Computed values

monoclinic GdBr3·6H2O (#13)
functional: r2SCAN+rVV10
number of electrons in occupied 5d states per Gd atom: 1.2
mean energy of the filled gadolinium 5d states measured from the valence band edge: -3.16 eV
number of electrons in occupied 4f states per Gd atom: 7.0
mean energy of the filled gadolinium 4f states measured from the valence band edge: -2.83 eV
number of electrons in occupied 2p states per O atom: 5.0
mean energy of the filled oxygen 2p states measured from the valence band edge: -4.21 eV

monoclinic Cr3RbS5 (#12)
functional: DFT-r2SCAN
number of electrons in occupied 4p states per Rb atom: 6.0
mean energy of the filled rubidium 4p states measured from the valence band edge: -10.98 eV
number of electrons in occupied 3d states per Cr atom: 4.7
mean energy of the filled chromium 3d states measured from the valence band edge: -2.13 eV
number of electrons in occupied 3p states per S atom: 4.8
mean energy of the filled sulfur 3p states measured from the valence band edge: -2.83 eV